Calculated properties

With PBEsol on rescaled r2SCAN geometries, we obtain for an unsupported 1.17-nm-thick nanosheet with (10-10) faces, made of ruthenium (P6_3/mmc) (10-atomic-layer film, two Ru-terminated surfaces, each with a first interlayer distance of 0.78 Å as cleaved, 8.7 H adatoms per nm² in an ordered array on the upper one) (remark: functionals differ widely on its moments) a maximum atomic magnetic moment of 0.15 μ_B, a minimum atomic magnetic moment m_min (negative when opposite to the largest moment) of -0.01 μ_B and a signed sum of atomic magnetic moments in the 11-atom cell of 0.16 μ_B.
Calculations on brittle cleavage along a (10-10) sheet of Si solutes occupying N lattice sites in aluminum nitride (P6_3mc) (wurtzite, 1.62 Si atoms/nm² (1 per 4 primitive surface cells), charge-neutral supercell, cleaved across an interlayer spacing of 1.79 Å, both faces terminated by Al and N) with r²SCAN yield a largest magnetic moment on any atom after complete rigid separation of 0.31 μ_B.